Calculated properties

K2BrI (P4/mmm), Se substituting for I, 1 in 8
functional: PBE
total spin moment ms of the cell: 1 Bohr magnetons
largest on-site spin moment: 0.419 Bohr magnetons

MoWS₂Te₂ (P3m1), Br_S center (site 3 of 4), doped with 8.33% bromine
functional: LDA
remark: doubtful
total spin moment ms of the cell: 0.301 Bohr magnetons
largest on-site spin moment: 0.069 Bohr magnetons

CdZnS2 (P3m1), Bi substituting for S (next to 3 Cd and 1 Zn), 1 in 18
functional: PBE
remark: doubtful: the moment doesn't fit the electron count, so bands are partly filled on this k-mesh
total spin moment ms of the cell: 0.822 Bohr magnetons
largest on-site spin moment: 0.363 Bohr magnetons

chalcopyrite CuInSe2 (I-42d), neutral Cu-on-In antisite, 32-atom cell
functional: PBEsol
remark: doubtful
total spin moment ms of the cell: 0.284 Bohr magnetons
largest on-site spin moment: 0.027 Bohr magnetons

ScCu₂AlO₄ (P3̄m1), V_Sc× center, 32-atom supercell
functional: PBE+U+D3(BJ)-ATM
total spin moment ms of the cell: 3 Bohr magnetons
largest on-site spin moment: 0.266 Bohr magnetons

hexagonal-diamond germanium, Geᵢ× center, 48-atom supercell
functional: PBEsol
remark: doubtful
total spin moment ms of the cell: 0.470 Bohr magnetons
largest on-site spin moment: 0.074 Bohr magnetons

gallium mononitride (GaN) (Cmc2₁), Zn_Ga center, doped at 1 in 16, biaxially strained by -1.2% in the (112̄0) plane
functional: PBEsol
remark: doubtful
total spin moment ms of the cell: 0.170 Bohr magnetons
largest on-site spin moment: 0.019 Bohr magnetons

Ga₅Al₃Se₆S₂ (P3m1), V_Al× center (site 2 of 3), 48-atom supercell
functional: PBE+D3(BJ)
remark: doubtful: the moment doesn't fit the electron count, so bands are partly filled on this k-mesh
total spin moment ms of the cell: 0.625 Bohr magnetons
largest on-site spin moment: 0.029 Bohr magnetons

SiGeN₂O (P2₁), F_O center, doped with 16.7% fluorine
functional: PBEsol+D3(BJ)
total spin moment ms of the cell: 1 Bohr magnetons
largest on-site spin moment: 0.220 Bohr magnetons

HfZrSnSe₆ (P3m1), As_Se center (site 6 of 6), site fraction 1/24
functional: PBE
remark: doubtful
total spin moment ms of the cell: 0.278 Bohr magnetons
largest on-site spin moment: 0.065 Bohr magnetons

ScInN₂ (P2/m), V_In× center (site 1 of 2), 24-atom supercell
functional: PBE
remark: doubtful: the moment doesn't fit the electron count, so bands are partly filled on this k-mesh
total spin moment ms of the cell: 1.18 Bohr magnetons
largest on-site spin moment: 0.392 Bohr magnetons

lithium manganese(II) phosphate (LiMnPO₄) (I4̄), Cu_Mn center, site fraction 1/5
functional: vdW-DF-cx
remark: doubtful: the moment doesn't fit the electron count, so bands are partly filled on this k-mesh
total spin moment ms of the cell: 19.89 Bohr magnetons
largest on-site spin moment: 4.433 Bohr magnetons